Computed values

According to HSE06 hybrid DFT, ZnCd3Te2Se2 (Cmm2) (remark: doubtful: it includes the strain energy of another functional's geometry) has an E<sub>mix</sub> (ref. ZnCd<sub>3</sub>Te<sub>4</sub> and ZnCd<sub>3</sub>Se<sub>4</sub>, both P-43m) of 16.75 meV atom⁻¹.